DFT results

Q: What does rev-vdW-DF2 give for WO2(C2H5)Cl on W(110) (remark: some starts fell apart, so it may be short-lived)?
A: The longest W–O bond in the adsorbed species is 1.92 Å.